Computed values

We ran PET-MAD-S 1.6 (machine-learned potential) on the (010) zirconium ditelluride surface (C2/m) (11.6 Å slab) and found that its γ_surf is 0.89 J/m2.

When a (112̄0)-oriented slab of SnTi₂N (thickness: approx. 8 Å, indexing: ordered cell, substitution: Si for outermost Sn) is calculated with HSE, the total magnetic moment per atom is 0.13 μB/atom.

When Zn substituting for Li (site 2 of 3) in Li5HF4 (R-3m) (1 in 20) is calculated with r²SCAN, the length of lattice vector a is 2.846 Å, the unit-cell parameter c is 36.43 Å and the ΔV_atom/V_atom is 6.783 %.

When W_Mo in CrMo₂VN₄ (P6̄m2) (1 out of 8) is calculated with HSE (remark: doubtful: the cell isn't fully relaxed), the DOS near EF (about ±0.4 eV) is 0.354 states/eV per atom.

When the (112̄0) Nb₃TiC₃ surface (R3m) (7.7 Å slab) is calculated with MACE-MPA-0 (machine-learned potential), the γ_surf is 2.70 J/m2.

When neutral Cuᵢ in Zn₂HgCdTe₄ (Amm2) (32-atom supercell, referenced to the pure elements) is calculated with PET-MAD-S 1.6 (machine-learned potential), the energy of formation is 1.17 eV.

We ran r²SCAN on BiCuPd₅ (P4/mmm) and found that its DOS near EF (about ±0.4 eV) is 0.700 states/eV per atom.

When Pb_W (4-fold site) in lanthanum(III) tungstate (C2/c) (1 out of 6) is calculated with r²SCAN, the calculated max. energy gap near EF is 1.456 eV and the calculated energy separation between the highest filled and lowest empty states is 1.456 eV.